Computed values

Crystal, Space group, Theory, Result
Ba3Mg4Au4, I-43m, r2SCAN, number of electrons in occupied 5p states per Ba atom 6.0; normalized first moment of the occupied Ba 5p projected density of states about EF -14.42 eV; number of electrons in occupied 5d states per Au atom 9.9; normalized first moment of the occupied Au 5d projected density of states about EF -4.78 eV
Fr4PuO5, I4, r2SCAN+U, number of electrons in occupied 6d states per Pu atom 1.8; occupied Pu 6d band center relative to the valence band maximum -2.98 eV; number of electrons in occupied 5f states per Pu atom 4.7; occupied Pu 5f band center relative to the valence band maximum -1.84 eV; number of electrons in occupied 2p states per O atom 4.8; occupied O 2p band center relative to the valence band maximum -1.95 eV
V3TeCl7, P3m1, r2SCAN+U+rVV10, number of electrons in occupied 3d states per V atom 3.5; occupied V 3d band center relative to the valence band maximum -1.98 eV; number of electrons in occupied 5s states per Te atom 1.9; occupied Te 5s band center relative to the valence band maximum -10.00 eV; number of electrons in occupied 5p states per Te atom 4.3; occupied Te 5p band center relative to the valence band maximum -1.24 eV
TaPd8Al2, Immm, r2SCAN, number of electrons in occupied 5d states per Ta atom 3.6; normalized first moment of the occupied Ta 5d projected density of states about EF -3.36 eV; number of electrons in occupied 4d states per Pd atom 9.3; normalized first moment of the occupied Pd 4d projected density of states about EF -3.27 eV; number of electrons in occupied 3p states per Al atom 2.1; normalized first moment of the occupied Al 3p projected density of states about EF -3.60 eV
Mg4RhPdSi2, P-6m2, r2SCAN, number of electrons in occupied 4d states per Rh atom 8.7; normalized first moment of the occupied Rh 4d projected density of states about EF -3.09 eV; number of electrons in occupied 4d states per Pd atom 9.4; normalized first moment of the occupied Pd 4d projected density of states about EF -4.45 eV; number of electrons in occupied 3p states per Si atom 3.6; normalized first moment of the occupied Si 3p projected density of states about EF -3.47 eV
SrNb6Sn6, P6/mmm, r2SCAN, number of electrons in occupied 4d states per Nb atom 4.3; normalized first moment of the occupied Nb 4d projected density of states about EF -1.81 eV; number of electrons in occupied 5s states per Sn atom 1.4; normalized first moment of the occupied Sn 5s projected density of states about EF -7.48 eV; number of electrons in occupied 5p states per Sn atom 2.8; normalized first moment of the occupied Sn 5p projected density of states about EF -2.46 eV
Ti2CoNi9, P4/mmm, r2SCAN, number of electrons in occupied 3d states per Ti atom 3.0; normalized first moment of the occupied Ti 3d projected density of states about EF -2.89 eV; number of electrons in occupied 3d states per Co atom 7.6; normalized first moment of the occupied Co 3d projected density of states about EF -3.12 eV; number of electrons in occupied 3d states per Ni atom 8.8; normalized first moment of the occupied Ni 3d projected density of states about EF -2.26 eV
C3H7O5P, P2_1/c, r2SCAN+rVV10, number of electrons in occupied 2p states per O atom 4.9; occupied O 2p band center relative to the valence band maximum -3.14 eV
C11H13CuNO6, P21, r2SCAN+rVV10, number of electrons in occupied 2p states per N atom 3.7; occupied N 2p band center relative to the valence band maximum -5.56 eV; number of electrons in occupied 1s states per H atom 0.6; occupied H 1s band center relative to the valence band maximum -6.11 eV; number of electrons in occupied 3d states per Cu atom 9.3; occupied Cu 3d band center relative to the valence band maximum -1.91 eV
DyAgTe2, P-42_1m, r2SCAN+rVV10, number of electrons in occupied 4d states per Ag atom 9.9; occupied Ag 4d band center relative to the valence band maximum -4.12 eV; number of electrons in occupied 5d states per Dy atom 2.0; number of electrons in occupied 5s states per Te atom 1.7; occupied Te 5s band center relative to the valence band maximum -11.09 eV; number of electrons in occupied 5p states per Te atom 4.6
LaPd2Ag, R-3m, r2SCAN, number of electrons in occupied 5d states per La atom 1.9; normalized first moment of the occupied La 5d projected density of states about EF -2.51 eV; number of electrons in occupied 4f states per La atom 0.2; normalized first moment of the occupied La 4f projected density of states about EF -2.40 eV; number of electrons in occupied 4d states per Pd atom 9.4; normalized first moment of the occupied Pd 4d projected density of states about EF -2.79 eV
TaZn2Ga4, I4/mmm, r2SCAN, number of electrons in occupied 5d states per Ta atom 4.6; normalized first moment of the occupied Ta 5d projected density of states about EF -3.14 eV; number of electrons in occupied 3d states per Zn atom 9.9; normalized first moment of the occupied Zn 3d projected density of states about EF -8.19 eV; number of electrons in occupied 4s states per Ga atom 1.1; normalized first moment of the occupied Ga 4s projected density of states about EF -7.27 eV
C2H6N2O, P2_1/c, r2SCAN+rVV10, number of electrons in occupied 2p states per C atom 2.4; occupied C 2p band center relative to the valence band maximum -5.22 eV; number of electrons in occupied 1s states per H atom 0.6; occupied H 1s band center relative to the valence band maximum -5.80 eV; number of electrons in occupied 2p states per O atom 4.8; occupied O 2p band center relative to the valence band maximum -2.65 eV
MnGaRuO6, P4_2nm, r2SCAN+U, number of electrons in occupied 4d states per Ru atom 5.5; normalized first moment of the occupied Ru 4d projected density of states about EF -4.45 eV; number of electrons in occupied 2p states per O atom 4.9; normalized first moment of the occupied O 2p projected density of states about EF -3.61 eV
ZrZnGa, Pnma, r2SCAN, number of electrons in occupied 4p states per Ga atom 2.9; normalized first moment of the occupied Ga 4p projected density of states about EF -2.87 eV
SbTeCl, P63mc, r2SCAN+rVV10, number of electrons in occupied 5s states per Sb atom 2.0; occupied Sb 5s band center relative to the valence band maximum -8.34 eV; number of electrons in occupied 5p states per Sb atom 2.5; number of electrons in occupied 5s states per Te atom 1.9; occupied Te 5s band center relative to the valence band maximum -10.89 eV; number of electrons in occupied 5p states per Te atom 4.1
BiMnTeO6, P2_1/c, r2SCAN+U, number of electrons in occupied 5s states per Te atom 0.7; occupied Te 5s band center relative to the valence band maximum -10.30 eV; number of electrons in occupied 5p states per Te atom 1.2; occupied Te 5p band center relative to the valence band maximum -6.30 eV; number of electrons in occupied 2p states per O atom 5.0; occupied O 2p band center relative to the valence band maximum -3.53 eV
TlBa2InO5, Ima2, r2SCAN, number of electrons in occupied 5s states per In atom 0.6; occupied In 5s band center relative to the valence band maximum -5.24 eV; number of electrons in occupied 5p states per In atom 0.8; occupied In 5p band center relative to the valence band maximum -3.25 eV; number of electrons in occupied 2p states per O atom 5.1; occupied O 2p band center relative to the valence band maximum -1.81 eV
Na10YbSn12, I-43m, r2SCAN, number of electrons in occupied 5p states per Sn atom 3.0; occupied Sn 5p band center relative to the valence band maximum -2.03 eV
CsBaMnO4, Pnma, r2SCAN+U, number of electrons in occupied 5p states per Cs atom 5.9; occupied Cs 5p band center relative to the valence band maximum -7.40 eV; number of electrons in occupied 5p states per Ba atom 5.9; occupied Ba 5p band center relative to the valence band maximum -11.58 eV; number of electrons in occupied 3d states per Mn atom 4.8; occupied Mn 3d band center relative to the valence band maximum -4.29 eV
Sc4BCl6, Pbam, r2SCAN, number of electrons in occupied 3d states per Sc atom 1.6; normalized first moment of the occupied Sc 3d projected density of states about EF -3.25 eV; number of electrons in occupied 2p states per B atom 2.9; normalized first moment of the occupied B 2p projected density of states about EF -1.65 eV; number of electrons in occupied 3p states per Cl atom 5.4; normalized first moment of the occupied Cl 3p projected density of states about EF -5.61 eV
Au9ZnIn2, P-1, r2SCAN, number of electrons in occupied 5d states per Au atom 9.7; normalized first moment of the occupied Au 5d projected density of states about EF -4.58 eV; number of electrons in occupied 3d states per Zn atom 10; normalized first moment of the occupied Zn 3d projected density of states about EF -7.70 eV; number of electrons in occupied 5s states per In atom 1.4; normalized first moment of the occupied In 5s projected density of states about EF -5.85 eV
Zr2ZnGe2, C2/m, r2SCAN, number of electrons in occupied 4d states per Zr atom 3.3; normalized first moment of the occupied Zr 4d projected density of states about EF -2.34 eV; number of electrons in occupied 3d states per Zn atom 9.9; normalized first moment of the occupied Zn 3d projected density of states about EF -8.17 eV; number of electrons in occupied 4s states per Ge atom 1.4; normalized first moment of the occupied Ge 4s projected density of states about EF -9.60 eV
Mg5HfIr6, Cmmm, r2SCAN, number of electrons in occupied 5d states per Hf atom 3.1; normalized first moment of the occupied Hf 5d projected density of states about EF -3.13 eV; number of electrons in occupied 5d states per Ir atom 8.4; normalized first moment of the occupied Ir 5d projected density of states about EF -2.23 eV